ZrSiO4 (No. 47), cell parameters taken from GeSiO4 | PBE0 | calculated lowest direct band-gap energy E_dir 4.007 eV
AgRbF6 (No. 166) | ωB97X | calculated lowest direct band-gap energy E_dir 8.793 eV
cubic perovskite TaCsO3 | HSE06 hybrid DFT | calculated lowest direct band-gap energy E_dir 3.117 eV | hole effective mass (harmonic mean over directions) 0.595 m₀
C18H15NO2 (P21) | HSE06+D3 | calculated lowest direct band-gap energy E_dir 4.415 eV | hole effective mass (harmonic mean over directions) 3.855 m₀
La2SSe2 (No. 12) | CAM-B3LYP | calculated lowest direct band-gap energy E_dir 5.561 eV
Al3B2Sb5 (No. 119) | r2SCAN meta-GGA | calculated lowest direct band-gap energy E_dir 0.410 eV
ordered BiPSe2Te0.25S0.75 (No. 6) | HSE06+D3(BJ) | calculated lowest direct band-gap energy E_dir 0.294 eV
InAlAs2 (P3m1), -3% biaxial strain in the (11-20) plane | GW (G0W0@r2SCAN) | calculated lowest direct band-gap energy E_dir 1.691 eV